Simulation summary

formula & space group & case & functional & remark & result \\
\hline
RhAl & Pm$\bar{3}$m & vacancy-assisted magnesium migration, substitutional on the Rh site, paired with V_Rh & PBEsol on r²SCAN geometries & not checked against measurements; an upper bound; activation energies built on it missed their lab check & activation energy for migration in three dimensions 3.68 eV; highest saddle-point energy for solute jumps, relative to the most stable solute–vacancy pair 1.51 eV \\
Ta$_2$AlC & P6$_3$/mmc & vacancy-assisted nickel migration, substitutional on the Al site, paired with V_Al & PBEsol on r²SCAN geometries & not checked against measurements; a lower path may be missing; activation energies built on it missed their lab check & E$_m$ in the (001) plane 0.69 eV; highest saddle-point energy for solute jumps, relative to the most stable solute–vacancy pair 0.64 eV \\
fcc Ni & - & zinc–vacancy pair moving on the nickel sublattice, path: the lowest for long-range travel & DFT-PBEsol & - & E$_{mig}$ 1.26 eV \\
ZrC & Fm$\bar{3}$m & interstitial silver (Ag$_\text{i}$) diffusion & optB86b-vdW on r²SCAN geometries & not checked against measurements & activation energy for migration in three dimensions 2.66 eV; highest saddle-point energy along the Ag diffusion path relative to bulk Ag 9.79 eV; energy cost of the true interstitial over the most stable form, where it replaces a host atom on its site 1.80 eV; migration barrier for purely interstitial diffusion, without occupying a host lattice site 0.86 eV \\
NbN & P$\bar{6}$m2 & interstitial tantalum (Ta$_\text{i}$) diffusion & DFT-r2SCAN & not checked against measurements; the whole cell distorts, so it may depend on the cell's size; a lower path may be missing & migration barrier E$_m$ (∥ [001]) 2.92 eV; activation energy for migration in three dimensions 3.05 eV; highest saddle-point energy along the Ta diffusion path relative to bulk Ta 14.26 eV \\
diffusion of the pair of substitutional Cu and a vacancy on Ni sites along the Σ9 (221)[1-10] symmetric tilt grain boundary in CsCl-type NiAl & - & - & DFT-PBEsol & not checked against measurements; a path might leave an antisite behind; a lower path may exist & [11$\bar{4}$] migration barrier 2.72 eV; excess migration barrier over bulk for the easiest direction -0.57 eV; migration barrier in the easiest direction minus the bulk's, plus the segregation energy -1.13 eV \\
diffusion of the pair of substitutional Mn and a vacancy on Si sites in bulk C11b MoSi2 & - & - & DFT-r2SCAN & not checked against measurements & E$_{mig}$ 0.77 eV \\
diffusion of the pair of substitutional Si and a vacancy on Ni sites along the coincidence interface of NiAl(110) with Si-terminated 3C-SiC(111) & - & coincidence-site match of 10:14 surface cells, θ = 10.9°, SiC strain 1.4%, -0.6% & RPBE & the same calculation in r2SCAN missed its lab check; an idealized interface; a path might leave an antisite behind & [001] migration barrier 2.97 eV; [1$\bar{1}$0] migration barrier 2.84 eV \\
rock-salt MgO & - & scandium–vacancy pair moving on the magnesium sublattice, path: the lowest for long-range travel, charge -1 & DFT-r2SCAN & not checked against measurements & E$_{mig}$ 2.99 eV; pressure derivative of the migration barrier, dE_m/dP 3.9 Å³; rate of change of the diffusion barrier with equibiaxial tensile strain in the (001) plane, lowest value over orientations -159 meV/%; strain derivative of the migration barrier for biaxial strain in the (001) plane (tensile positive), maximum over orientations -5 meV/%; smallest signed change in migration barrier per unit tensile strain over all orientations, uniaxial stress along [110] -201 meV/%; max. dE_m/dε over orientations (uniaxial stress ∥ [110], tensile ε > 0) 49 meV/% \\
Mo$_3$Si & Pm$\bar{3}$n & interstitial beryllium (Be$_\text{i}$) diffusion & RPBE on r²SCAN geometries & not checked against measurements & activation energy for migration in three dimensions 0.07 eV; highest saddle-point energy along the Be diffusion path relative to bulk Be 4.33 eV \\
wurtzite BeO & P6$_3$mc & interstitial hafnium (Hf$_\text{i}$) diffusion, path: the lowest for long-range travel within one plane, charge +2 & DFT-r2SCAN & not checked against measurements & E$_{mig}$ 2.24 eV \\
MoC & P-6m2 & Fe migration by the vacancy mechanism, on C's site, paired with a vacancy of C & DFT-r2SCAN & not checked against measurements; a lower path may be missing; activation energies built on it missed their lab check & E$_m$ in the (001) plane 2.63 eV; upper bound on the migration barrier for three-dimensional diffusion 4.37 eV; highest saddle-point energy for solute jumps, relative to the most stable solute–vacancy pair 2.63 eV \\
diffusion of the Mo self-interstitial along the coincidence interface of tetragonal MoSi2(110) with Ta-terminated WC-type TaN(0001) & - & coincidence-site match of 4:9 surface cells, θ = 0.1°, TaN strain 2.8%, 2.5% & DFT-r2SCAN & this method missed its lab check; an idealized interface; may depend on the cell's width; the defect's lowest form includes an antisite, and might come apart; a path might leave an antisite behind & [$\bar{1}$11] migration barrier 2.68 eV; migration energy in the plane, orthogonal to [$\bar{1}$11] 2.84 eV; excess migration barrier over bulk for the easiest direction 1.29 eV; migration barrier in the easiest direction minus the bulk's, plus the segregation energy -2.28 eV \\
NbSi$_2$ & P6$_2$22 & interstitial sodium (Na$_\text{i}$) diffusion & optB86b-vdW on r²SCAN geometries & not checked against measurements & migration barrier E$_m$ (∥ [001]) 0.64 eV; activation energy for migration in three dimensions 1.37 eV; highest saddle-point energy along the Na diffusion path relative to bulk Na 6.52 eV \\
NbB$_2$ & P6/mmm & interstitial germanium (Ge$_\text{i}$) diffusion & DFT-r2SCAN & not checked against measurements; the ideal crystal is unstable in this method; a lower path may be missing & E$_m$ in the (001) plane 3.44 eV; upper bound on the migration barrier for three-dimensional diffusion 3.81 eV; highest saddle-point energy along the Ge diffusion path relative to bulk Ge 12.82 eV; migration barrier for purely interstitial diffusion, without occupying a host lattice site 0.51 eV \\
TaB$_2$ & P6/mmm & vacancy-assisted silver migration, substitutional on the Ta site, paired with V_Ta & RPBE on r²SCAN geometries & not checked against measurements; an upper bound; activation energies built on it missed their lab check & E$_m$ in the (001) plane 5.45 eV; upper bound on the migration barrier for three-dimensional diffusion 7.50 eV; highest saddle-point energy for solute jumps, relative to the most stable solute–vacancy pair 0.27 eV \\
TiB$_2$ & P6/mmm & vacancy-assisted calcium migration, substitutional on the Ti site, paired with V_Ti & PBEsol on r²SCAN geometries & not checked against measurements; activation energies built on it missed their lab check & E$_m$ in the (001) plane 5.93 eV; upper bound on the migration barrier for three-dimensional diffusion 9.26 eV; highest saddle-point energy for solute jumps, relative to the most stable solute–vacancy pair 3.58 eV \\
HfN & Fm$\bar{3}$m & interstitial antimony (Sb$_\text{i}$) diffusion & DFT-r2SCAN & not checked against measurements & activation energy for migration in three dimensions 3.69 eV; highest saddle-point energy along the Sb diffusion path relative to bulk Sb 16.27 eV; energy cost of the true interstitial over the most stable form, where it replaces a host atom on its site 3.42 eV; migration barrier for purely interstitial diffusion, without occupying a host lattice site 0.44 eV \\
Ti$_2$AlN & P6$_3$/mmc & vacancy-assisted iridium migration, substitutional on the Al site, paired with V_Al & RPBE on r²SCAN geometries & not checked against measurements; activation energies built on it missed their lab check & E$_m$ in the (001) plane 0.82 eV; highest saddle-point energy for solute jumps, relative to the most stable solute–vacancy pair 0.81 eV \\
diffusion of the pair of substitutional Ru and a vacancy on Al sites in bulk θ-CuAl2 & - & - & DFT-PBEsol & not checked against measurements & E$_{mig}$ 1.14 eV \\
TiC & Fm$\bar{3}$m & vacancy-assisted lanthanum migration, substitutional on the Ti site, paired with V_Ti & RPBE on r²SCAN geometries & not checked against measurements; a lower path may be missing; activation energies built on it missed their lab check & activation energy for migration in three dimensions 4.87 eV \\
IrSi & Pnma & interstitial beryllium (Be$_\text{i}$) diffusion, short axis b, intermediate axis a, long axis c & RPBE on r²SCAN geometries & not checked against measurements & activation energy for migration in three dimensions 1.56 eV; highest saddle-point energy along the Be diffusion path relative to bulk Be 1.43 eV \\
Nb$_2$N & P$\bar{3}$1m & vacancy-assisted manganese migration, substitutional on the Nb site, paired with V_Nb & optB86b-vdW on r²SCAN geometries & not checked against measurements; activation energies built on it missed their lab check & E$_m$ in the (001) plane 2.61 eV; upper bound on the migration barrier for three-dimensional diffusion 3.18 eV; highest saddle-point energy for solute jumps, relative to the most stable solute–vacancy pair 2.11 eV \\
MoP & P-6m2 & Bi migration by the vacancy mechanism, on P's site, paired with a vacancy of P & PBEsol on r²SCAN geometries & not checked against measurements; activation energies built on it missed their lab check & E$_m$ in the (001) plane 2.56 eV; upper bound on the migration barrier for three-dimensional diffusion 3.91 eV; highest saddle-point energy for solute jumps, relative to the most stable solute–vacancy pair 2.56 eV \\